compound	space group	case	theory	remark	net moment [μB/atom]
Ni2PtFeMn2(110) slab	No. 99	7.7 Å thin film	HSE06 hybrid DFT	doubtful: the run may have ended in a false, metastable or unconverged electronic or spin state	2.29
CrSr2BaF8(110) slab	No. 2	10.6 Å thin film	HISS	-	0.33
PtNi2I9	No. 143	-	DFT (PBEsol)	-	0.06
FeSc3C4	No. 71	-	DFT (PBEsol)	-	0.07
VCoPtPd	I-4m2	-	DFT (PBEsol)	doubtful	0.14
NiCoB(010) slab	No. 43	4.6 Å thin film	r2SCAN meta-GGA	-	0.39
AlCr5(101) slab	No. 123	8.2 Å thin film	DFT (PBEsol)	doubtful	0.39
Y2CrMnO6	P21/c	(010) surface, 11.3 Å film	DFT (PBEsol)	not the ground state	0.70